When Mg5Bi (10-10) (P-62m, #189) (4.8 Å thick film) is calculated with AM05, the workfunction is 2.87 eV.